Computed values

With DFT (PBEsol), we obtain for WMoS2O2 [Cmmm] (remark: doubtful: the cell and its end members may not have kept one structure) a formation energy referenced to the Cmmm phases of WMoO₄ and WMoS₄ of 126.5 meV/atom.